Simulation summary

Task: estimate the DFT (r2SCAN) result for LaFeRhSi₂ [P4/nmm].
Answer: net spin moment 0.00 μB/atom

Q: What does DFT (r2SCAN) give for LaPd₃P₂ [C2/m]?
A: The net spin moment is 0.00 μB/atom.

Q: What does hybrid DFT (HSE06) give for CsAsTeO6 [Imma]?
A: The net spin moment is 0.00 μB/atom.

Task: estimate the HSE06+D3 result for CsTaN₂ [I4̄2d].
Answer: net spin moment 0.00 μB/atom

Task: estimate the DFT (r2SCAN) result for HoMgIn [P6̄2m] (remark: 4f moments left out).
Answer: net spin moment 0.00 μB/atom

Q: What does DFT (r2SCAN) give for Gd7LuGa8O24 [Cm] (remark: the magnetic order is undecided)?
A: The net spin moment is 0.17 μB/atom.

Task: estimate the DFT (r2SCAN) result for Mg15RuSi16O48 [Cm].
Answer: net spin moment 0.00 μB/atom

Task: estimate the hybrid DFT (HSE06) result for Na2Sm2Ti3O10 [I4/mmm] (remark: 4f moments left out).
Answer: net spin moment 0.00 μB/atom